Simulation summary

Task: estimate the revPBE+D3(BJ) result for a (11-20) slab of wurtzite CdTe (11.7 Å thin film) (remark: doubtful: it includes the strain energy of another functional's geometry).
Answer: γ_surf 0.40 J/m2

Task: estimate the DFT (PBEsol) result for a (100) slab of Hg2MgTe3 (I-4m2, no. 119) (9.2 Å thin film).
Answer: γ_surf 0.23 J/m2

Task: estimate the PET-OMat-S (machine-learned potential) result for a (110) slab of CsCl-type LiMg (9.7 Å thin film).
Answer: γ_surf 0.61 J/m2

Q: What does DFT (PBE) give for a (010) slab of CoNiSi2 (Pmc21, no. 26) (11.5 Å thin film)?
A: The γ_surf is 2.99 J/m2.